Relaxed structures from a DFT study of La substituting for Hf at the (011) twin boundary in monoclinic HfO2

They can include metastable forms and reference structures, such as a clean host or a free molecule. Learned potentials proposed many of the starting structures, and made any amorphous part.

A periodic cell (Hf107LaO216, charge -1), relaxed in r2SCAN:
324
Lattice="9.3556 -7.3571 0 5.9847 7.3571 0 -0.0218 0.1695 32.8333" pbc="T T T"
O 9.683 -6.801 0.292
O 5.441 0.556 0.291
O 10.554 0.556 0.291
O 5.995 -2.014 1.176
O 11.109 -2.014 1.177
O 6.867 5.343 1.177
Hf 9.066 -5.062 1.526
O 8.375 -2.953 1.511
O 3.073 0.89 1.488
O 8.188 0.891 1.488
O 13.301 0.89 1.488
Hf 4.823 2.295 1.527
Hf 9.937 2.296 1.526
O 4.133 4.404 1.512
O 9.246 4.404 1.511
Hf 4.371 -0.925 1.716
Hf 9.485 -0.924 1.716
Hf 5.243 6.433 1.717
O 10.794 -4.481 2.376
O 6.552 2.876 2.374
O 11.666 2.876 2.375
O 9.599 -6.788 2.753
O 5.356 0.569 2.753
O 10.47 0.569 2.753
Hf 6.829 -2.845 3.025
Hf 11.943 -2.845 3.025
Hf 7.7 4.512 3.025
O 2.755 -0.918 3.26
O 7.868 -0.918 3.259
O 12.981 -0.918 3.26
O 7.966 -4.702 3.422
Hf 2.113 1.115 3.411
Hf 7.226 1.115 3.41
Hf 12.34 1.115 3.411
O 3.723 2.655 3.422
O 8.837 2.655 3.422
O 5.053 -1.961 3.53
O 10.167 -1.96 3.53
O 5.924 5.396 3.531
O 10.4 -5.474 4.972
O 7.468 -2.785 5.049
O 12.581 -2.785 5.05
O 6.158 1.884 4.97
O 11.272 1.883 4.971
O 8.338 4.572 5.05
Hf 3.955 -1.289 5.119
Hf 9.069 -1.289 5.12
Hf 14.181 -1.289 5.12
O 3.289 0.747 5.207
O 8.403 0.747 5.206
O 13.517 0.747 5.207
Hf 8.61 -4.65 5.477
Hf 4.367 2.706 5.477
Hf 9.481 2.706 5.477
O 5.7 -0.7 6.018
O 10.814 -0.7 6.019
O 6.571 6.657 6.019
O 4.64 -3.056 6.09
O 9.754 -3.056 6.091
O 5.51 4.301 6.092
Hf 1.721 0.872 6.721
Hf 6.835 0.872 6.719
Hf 11.95 0.873 6.722
O 7.045 -4.545 6.966
Hf 6.409 -2.501 6.983
Hf 11.523 -2.5 6.985
O 2.802 2.812 6.968
O 7.916 2.812 6.967
Hf 7.279 4.856 6.985
O 2.862 -1.016 7.087
O 7.976 -1.017 7.087
O 13.089 -1.015 7.09
O 9.315 -5.601 7.275
O 5.072 1.754 7.272
O 10.187 1.755 7.272
O 5.274 -1.856 8.55
O 10.388 -1.855 8.552
O 6.145 5.507 8.552
O 2.369 0.911 8.738
O 7.488 0.911 8.733
O 12.603 0.915 8.738
Hf 8.183 -4.956 8.857
O 7.545 -2.914 8.86
O 12.659 -2.912 8.864
Hf 3.937 2.398 8.854
Hf 9.054 2.399 8.855
O 8.414 4.444 8.861
Hf 3.512 -0.973 9.114
Hf 8.628 -0.971 9.115
Hf 13.74 -0.968 9.121
O 9.951 -4.401 9.743
O 5.707 2.955 9.731
O 10.825 2.955 9.736
O 8.893 -6.754 9.813
O 4.65 0.597 9.8
O 9.764 0.599 9.804
Hf 5.984 -2.806 10.358
Hf 11.097 -2.803 10.362
Hf 6.845 4.547 10.357
O 7.058 -0.852 10.619
O 1.944 -0.844 10.625
O 12.17 -0.841 10.622
Hf 1.278 1.191 10.727
Hf 6.394 1.184 10.715
Hf 11.505 1.192 10.727
O 7.126 -4.673 10.784
O 2.878 2.677 10.779
O 7.993 2.673 10.771
O 4.189 -1.988 10.85
O 9.303 -1.982 10.853
O 5.063 5.386 10.861
O 9.539 -5.499 12.313
O 5.294 1.854 12.281
O 10.397 1.851 12.298
O 6.627 -2.758 12.403
O 11.737 -2.749 12.395
Hf 3.118 -1.223 12.42
Hf 8.239 -1.219 12.428
Hf 13.34 -1.205 12.438
O 7.484 4.584 12.39
O 2.479 0.812 12.588
O 7.593 0.808 12.565
O 12.705 0.825 12.572
Hf 7.766 -4.614 12.822
Hf 8.627 2.74 12.811
Hf 3.523 2.75 12.813
O 4.985 -0.67 13.069
O 10.109 -0.67 13.067
O 5.843 6.69 13.109
O 4.656 4.383 13.441
O 9.782 4.375 13.442
O 8.91 -2.978 13.454
Hf 0.886 0.824 14.133
Hf 5.981 0.822 14.114
Hf 11.076 0.817 14.132
O 6.188 -4.51 14.293
O 11.354 -4.463 14.321
Hf 5.525 -2.395 14.293
Hf 10.642 -2.383 14.312
O 2.124 -1.067 14.305
O 7.267 -1.003 14.346
O 7.083 2.833 14.298
Hf 6.383 4.945 14.302
O 12.394 -0.976 14.357
O 4.405 1.95 14.636
O 8.607 -5.425 14.708
O 9.454 1.918 14.664
O 4.881 -0.704 15.534
O 9.978 -0.653 15.525
O 5.792 6.72 15.598
O 2.207 0.873 15.972
Hf 7.379 -4.662 16.091
O 6.632 -2.744 16.114
O 11.774 -2.692 16.096
Hf 3.003 -1.143 16.13
Hf 8.316 2.673 16.109
Hf 3.301 2.751 16.09
O 7.485 4.567 16.084
Hf 8.121 -1.107 16.192
Hf 13.246 -1.103 16.236
O 7.1 0.885 16.194
O 12.185 0.905 16.193
O 4.012 -3.001 16.344
O 9.156 -2.954 16.323
O 4.899 4.361 16.302
O 4.369 1.868 17.586
O 9.418 1.874 17.608
O 8.324 -5.357 17.667
O 11.454 -4.438 17.943
Hf 5.375 -2.602 17.872
Hf 10.519 -2.578 17.852
O 1.922 -1.265 17.934
O 6.942 -1.105 17.949
La 0.82 0.833 17.937
Hf 6.285 4.708 17.877
O 6.037 -4.551 18.046
O 12.004 -1.064 17.956
O 7.056 2.769 18.01
Hf 5.972 0.795 18.127
Hf 11.068 0.844 18.132
O 5.158 6.435 18.206
O 9.527 -0.756 18.293
O 4.472 -0.764 18.367
O 8.96 -3.138 19.105
O 9.82 4.197 19.141
O 4.733 4.167 19.166
Hf 7.683 -4.676 19.498
Hf 3.498 2.623 19.481
Hf 8.595 2.64 19.477
O 7.495 0.733 19.687
O 12.583 0.743 19.703
Hf 2.993 -1.303 19.787
Hf 8.124 -1.309 19.773
Hf 13.203 -1.338 19.776
O 2.449 0.742 19.794
O 6.569 -2.749 19.906
O 11.663 -2.738 19.903
O 7.412 4.591 19.903
O 5.144 1.474 19.98
O 10.205 1.453 19.999
O 9.276 -5.806 20.115
O 4.289 -1.654 21.327
O 9.403 -1.653 21.321
O 5.158 5.724 21.312
O 7.017 -4.705 21.536
O 7.918 2.633 21.497
O 2.805 2.674 21.505
Hf 1.226 1.196 21.565
Hf 6.35 1.179 21.572
Hf 11.456 1.18 21.58
O 1.884 -0.852 21.706
O 7.019 -0.833 21.689
O 12.126 -0.832 21.702
Hf 5.904 -2.786 21.908
Hf 11.026 -2.784 21.908
Hf 6.774 4.571 21.894
O 5.536 3.015 22.303
O 10.633 3.023 22.301
O 9.799 -4.326 22.367
O 8.958 -6.714 22.749
O 4.705 0.645 22.698
O 9.814 0.646 22.707
Hf 3.468 -0.898 23.129
Hf 8.588 -0.901 23.137
Hf 13.704 -0.894 23.137
Hf 8.149 -4.889 23.448
O 7.481 -2.852 23.377
O 12.595 -2.857 23.38
Hf 3.903 2.472 23.435
Hf 9.015 2.47 23.439
O 8.344 4.491 23.369
O 2.354 1.01 23.565
O 7.455 1.008 23.562
O 12.563 1.006 23.566
O 5.108 -2.007 23.733
O 10.232 -1.985 23.735
O 5.972 5.339 23.731
O 9.393 -5.283 25.018
O 5.153 2.075 25.001
O 10.265 2.074 25.003
O 2.812 -0.946 25.172
O 7.928 -0.938 25.177
O 13.042 -0.939 25.18
Hf 6.366 -2.397 25.269
Hf 11.481 -2.396 25.269
Hf 7.232 4.957 25.263
O 7.028 -4.426 25.368
O 2.784 2.931 25.369
O 7.897 2.929 25.369
Hf 1.681 0.974 25.574
Hf 6.794 0.975 25.577
Hf 11.908 0.974 25.578
O 5.564 -0.574 26.021
O 10.681 -0.573 26.03
O 6.437 6.781 26.02
O 4.736 -2.949 26.424
O 9.849 -2.947 26.424
O 5.607 4.408 26.427
Hf 8.609 -4.495 26.817
Hf 4.364 2.86 26.811
Hf 9.478 2.861 26.813
O 3.249 0.901 27.038
O 8.363 0.904 27.042
O 13.476 0.904 27.044
Hf 3.923 -1.115 27.131
Hf 9.038 -1.113 27.135
Hf 14.152 -1.113 27.133
O 7.467 -2.572 27.232
O 12.581 -2.572 27.232
O 8.338 4.784 27.231
O 10.219 -5.639 27.415
O 5.976 1.718 27.41
O 11.09 1.723 27.412
O 5.166 -1.402 28.728
O 10.279 -1.403 28.731
O 6.039 5.957 28.729
O 7.969 -4.536 28.83
O 3.727 2.82 28.826
O 8.84 2.821 28.827
Hf 2.171 1.375 28.921
Hf 7.284 1.377 28.921
Hf 12.397 1.377 28.922
O 2.794 -0.677 29.032
O 7.907 -0.677 29.033
O 13.02 -0.677 29.033
Hf 6.799 -2.568 29.235
Hf 11.913 -2.568 29.235
Hf 7.67 4.789 29.234
O 5.585 -4.137 29.603
O 10.7 -4.137 29.604
O 6.456 3.22 29.601
O 0.729 0.837 30.383
O 5.842 0.837 30.38
O 10.955 0.837 30.381
Hf 4.325 -0.747 30.583
Hf 9.439 -0.747 30.584
Hf 14.552 -0.747 30.583
O 8.35 -2.722 30.691
O 3.349 1.152 30.743
O 8.461 1.153 30.743
O 13.575 1.152 30.743
O 4.107 4.634 30.69
O 9.221 4.635 30.69
Hf 9.121 -4.691 30.819
Hf 4.879 2.666 30.819
Hf 9.992 2.666 30.819
O 5.952 -1.815 31.106
O 11.066 -1.815 31.107
O 6.824 5.541 31.107
O 10.503 -4.327 32.36
O 6.262 3.03 32.358
O 11.375 3.03 32.359
O 3.19 -0.83 32.479
O 8.303 -0.83 32.48
O 13.417 -0.83 32.48
Hf 2.178 1.168 32.498
Hf 7.292 1.169 32.499
Hf 12.406 1.168 32.499
O 7.89 -4.548 32.563
Hf 7.099 -2.624 32.573
Hf 12.212 -2.624 32.573
O 3.648 2.809 32.562
O 8.761 2.81 32.562
Hf 7.97 4.733 32.573

A periodic cell (Hf107LaO216, charge -1), relaxed in r2SCAN:
324
Lattice="9.3556 -7.3571 0 5.9847 7.3571 0 -0.0218 0.1695 32.8333" pbc="T T T"
O 9.581 -6.705 0.207
O 5.339 0.652 0.208
O 10.453 0.651 0.206
O 5.884 -1.929 1.094
O 10.998 -1.929 1.093
O 6.754 5.428 1.094
O 8.262 -2.868 1.436
O 2.964 0.973 1.411
O 8.078 0.973 1.409
O 13.191 0.973 1.41
O 4.02 4.488 1.437
O 9.133 4.489 1.436
Hf 8.949 -4.977 1.46
Hf 4.708 2.379 1.46
Hf 9.822 2.38 1.458
Hf 4.258 -0.844 1.641
Hf 9.372 -0.843 1.639
Hf 14.485 -0.842 1.641
O 10.683 -4.398 2.293
O 6.44 2.959 2.293
O 11.555 2.959 2.291
O 9.485 -6.706 2.672
O 5.243 0.65 2.674
O 10.356 0.65 2.671
Hf 11.825 -2.76 2.949
Hf 7.582 4.597 2.95
Hf 6.711 -2.76 2.95
O 2.636 -0.836 3.181
O 7.751 -0.836 3.178
O 12.864 -0.836 3.179
O 7.85 -4.619 3.343
Hf 1.997 1.199 3.334
Hf 7.112 1.198 3.332
Hf 12.224 1.199 3.334
O 3.608 2.737 3.345
O 8.721 2.738 3.34
O 4.933 -1.88 3.45
O 10.048 -1.878 3.449
O 5.806 5.481 3.451
O 10.274 -5.391 4.886
O 6.037 1.967 4.887
O 11.147 1.969 4.884
O 7.344 -2.701 4.969
O 12.456 -2.703 4.971
Hf 3.828 -1.208 5.046
Hf 8.945 -1.207 5.042
Hf 14.056 -1.208 5.045
O 8.211 4.652 4.969
O 3.164 0.828 5.127
O 8.282 0.83 5.122
O 13.393 0.83 5.123
Hf 8.487 -4.567 5.404
Hf 4.246 2.784 5.405
Hf 9.357 2.791 5.4
O 5.577 -0.619 5.932
O 10.689 -0.617 5.934
O 6.44 6.734 5.947
O 4.513 -2.974 6.015
O 9.63 -2.973 6.012
O 5.383 4.38 6.015
Hf 1.589 0.95 6.639
Hf 6.713 0.955 6.637
Hf 11.822 0.957 6.639
O 6.91 -4.457 6.88
Hf 6.278 -2.411 6.911
Hf 11.4 -2.414 6.903
O 2.673 2.894 6.887
O 7.787 2.896 6.885
Hf 7.151 4.938 6.917
O 2.737 -0.945 7
O 7.851 -0.931 7.004
O 12.964 -0.925 7.005
O 9.179 -5.524 7.192
O 4.947 1.82 7.191
O 10.057 1.836 7.187
O 5.144 -1.752 8.477
O 10.256 -1.76 8.469
O 5.996 5.563 8.488
O 2.237 0.965 8.634
O 7.37 0.997 8.649
O 12.446 0.995 8.651
Hf 8.023 -4.869 8.773
O 7.401 -2.819 8.776
O 12.533 -2.809 8.762
Hf 3.795 2.484 8.773
Hf 8.933 2.494 8.774
O 8.286 4.528 8.776
Hf 3.376 -0.881 9.044
Hf 8.498 -0.884 9.038
Hf 13.584 -0.902 9.046
O 10.695 3.052 9.648
O 8.722 -6.686 9.737
O 9.727 -4.295 9.663
O 9.627 0.693 9.738
O 5.555 3.028 9.691
O 4.499 0.701 9.79
Hf 5.855 -2.712 10.29
Hf 10.945 -2.713 10.273
Hf 6.715 4.636 10.291
O 1.797 -0.798 10.508
O 6.927 -0.767 10.55
O 12.048 -0.737 10.539
O 2.615 2.764 10.512
Hf 1.097 1.26 10.63
Hf 6.316 1.256 10.63
Hf 11.374 1.283 10.647
O 6.977 -4.577 10.705
O 7.879 2.781 10.696
O 4.068 -1.888 10.793
O 9.164 -1.886 10.779
O 4.903 5.413 10.829
O 9.409 -5.344 12.229
O 10.296 1.974 12.238
O 6.486 -2.663 12.345
O 11.543 -2.544 12.32
O 5.505 1.919 12.312
O 7.362 4.691 12.346
Hf 2.988 -1.142 12.355
Hf 8.134 -1.132 12.369
Hf 13.232 -1.071 12.392
O 2.22 0.79 12.438
O 7.635 0.862 12.518
O 12.579 0.931 12.495
Hf 7.625 -4.511 12.75
La 3.492 2.814 12.666
Hf 8.501 2.811 12.752
O 9.966 -0.559 13.041
O 5.756 6.835 12.986
O 4.827 -0.549 13.077
O 8.772 -2.881 13.435
O 9.639 4.467 13.419
O 4.517 4.699 13.644
Hf 0.736 0.945 14.06
Hf 5.938 0.903 14.118
Hf 10.96 0.932 14.062
Hf 5.394 -2.316 14.244
Hf 10.533 -2.313 14.226
Hf 6.335 5.091 14.238
O 6.08 -4.415 14.269
O 2.056 -0.871 14.306
O 7.137 -0.921 14.293
O 12.216 -0.825 14.293
O 7.013 2.958 14.3
O 11.119 -4.464 14.4
O 8.425 -5.375 14.589
O 9.351 2.008 14.626
O 4.372 1.956 14.799
O 9.87 -0.604 15.513
O 5.656 6.785 15.502
O 4.797 -0.67 15.568
O 11.649 -2.638 16.029
Hf 7.349 -4.587 16.058
O 6.524 -2.68 16.051
Hf 2.893 -1.01 16.134
Hf 8.009 -1.038 16.114
Hf 13.132 -1.041 16.083
Hf 3.115 2.778 16.075
Hf 8.253 2.816 16.07
O 7.385 4.723 16.074
O 1.93 0.954 16.219
O 7.035 0.972 16.164
O 12.113 0.993 16.172
O 3.875 -2.928 16.336
O 9.007 -2.898 16.34
O 4.74 4.484 16.448
O 8.498 -5.4 17.54
O 4.247 1.962 17.594
O 9.371 1.956 17.553
Hf 5.313 -2.509 17.797
Hf 10.441 -2.506 17.795
O 1.77 -1.019 17.921
O 6.879 -1.015 17.894
O 12.012 -1.009 17.883
Hf 6.191 4.843 17.851
O 6.107 -4.469 17.959
O 11.226 -4.458 17.959
Hf 11.012 0.895 18.049
O 6.986 2.88 17.957
Hf 0.779 0.892 18.066
Hf 5.892 0.899 18.056
O 4.398 -0.684 18.314
O 9.522 -0.683 18.307
O 14.644 -0.676 18.339
O 8.885 -3.065 19.063
O 4.662 4.285 19.141
O 9.755 4.288 19.071
Hf 7.658 -4.623 19.398
Hf 3.421 2.728 19.409
Hf 8.535 2.72 19.405
O 2.298 0.831 19.629
O 7.415 0.826 19.616
O 12.528 0.832 19.619
Hf 2.935 -1.222 19.725
Hf 8.049 -1.225 19.712
Hf 13.159 -1.22 19.722
O 6.491 -2.666 19.83
O 11.601 -2.659 19.831
O 7.372 4.682 19.848
O 9.288 -5.778 19.931
O 5.045 1.549 19.939
O 10.159 1.56 19.93
O 4.231 -1.562 21.26
O 9.339 -1.563 21.255
O 5.104 5.813 21.266
O 6.984 -4.633 21.424
O 2.739 2.725 21.433
O 7.855 2.713 21.429
Hf 1.167 1.273 21.503
Hf 6.282 1.267 21.504
Hf 11.396 1.272 21.499
O 1.844 -0.743 21.623
O 6.957 -0.746 21.618
O 12.069 -0.743 21.619
Hf 5.845 -2.702 21.823
Hf 10.957 -2.701 21.823
Hf 6.709 4.655 21.829
O 9.717 -4.248 22.24
O 5.474 3.104 22.239
O 10.588 3.106 22.234
O 8.887 -6.621 22.643
O 4.645 0.731 22.645
O 9.758 0.731 22.637
Hf 3.412 -0.814 23.068
Hf 8.525 -0.813 23.066
Hf 13.638 -0.809 23.069
O 7.413 -2.773 23.293
O 12.527 -2.772 23.294
O 8.282 4.581 23.293
Hf 8.081 -4.798 23.367
Hf 3.837 2.558 23.368
Hf 8.951 2.556 23.365
O 2.279 1.097 23.491
O 7.395 1.094 23.491
O 12.506 1.099 23.488
O 5.044 -1.924 23.658
O 10.159 -1.919 23.656
O 5.913 5.437 23.662
O 9.325 -5.191 24.929
O 5.084 2.167 24.929
O 10.196 2.166 24.927
O 2.739 -0.858 25.099
O 7.853 -0.858 25.099
O 12.966 -0.855 25.101
Hf 6.292 -2.313 25.197
Hf 11.406 -2.312 25.196
Hf 7.163 5.043 25.198
O 6.956 -4.339 25.291
O 2.714 3.019 25.291
O 7.827 3.018 25.291
Hf 1.606 1.06 25.503
Hf 6.72 1.059 25.503
Hf 11.833 1.06 25.502
O 5.489 -0.488 25.944
O 10.602 -0.487 25.944
O 6.361 6.87 25.946
O 9.774 -2.861 26.35
O 4.661 -2.862 26.352
O 5.532 4.496 26.354
Hf 8.531 -4.408 26.742
Hf 4.289 2.948 26.742
Hf 9.402 2.948 26.741
O 3.172 0.99 26.963
O 8.285 0.989 26.963
O 13.399 0.991 26.964
Hf 3.847 -1.026 27.061
Hf 8.961 -1.026 27.061
Hf 14.074 -1.026 27.062
O 7.391 -2.484 27.156
O 12.504 -2.484 27.155
O 8.263 4.873 27.156
O 10.14 -5.553 27.332
O 5.897 1.802 27.332
O 11.011 1.803 27.331
O 7.884 -4.45 28.75
O 5.084 -1.309 28.653
O 10.197 -1.31 28.653
O 3.642 2.907 28.749
O 8.755 2.907 28.748
O 5.955 6.048 28.654
Hf 2.086 1.464 28.848
Hf 7.199 1.464 28.848
Hf 12.313 1.464 28.848
O 2.709 -0.589 28.955
O 7.823 -0.589 28.955
O 12.936 -0.589 28.955
Hf 6.712 -2.48 29.16
Hf 11.825 -2.48 29.159
Hf 7.583 4.877 29.159
O 5.495 -4.048 29.516
O 10.609 -4.048 29.517
O 6.367 3.309 29.516
O 0.642 0.926 30.303
O 5.756 0.926 30.305
O 10.868 0.926 30.302
Hf 4.233 -0.659 30.513
Hf 9.347 -0.659 30.513
Hf 14.46 -0.659 30.513
O 8.259 -2.636 30.613
O 4.016 4.721 30.613
O 9.13 4.722 30.613
Hf 9.033 -4.603 30.745
O 3.26 1.241 30.666
O 8.374 1.241 30.666
O 13.487 1.241 30.666
Hf 4.79 2.754 30.744
Hf 9.904 2.754 30.744
O 5.863 -1.726 31.025
O 10.976 -1.725 31.025
O 6.734 5.632 31.025
O 10.423 -4.232 32.265
O 6.181 3.125 32.265
O 11.294 3.125 32.265
O 3.091 -0.745 32.401
O 8.205 -0.745 32.401
O 13.318 -0.745 32.401
Hf 2.079 1.255 32.42
Hf 7.191 1.255 32.419
Hf 12.306 1.255 32.42
O 7.801 -4.462 32.487
Hf 6.995 -2.544 32.499
Hf 12.109 -2.544 32.498
O 3.559 2.895 32.487
O 8.672 2.895 32.486
Hf 7.866 4.813 32.498
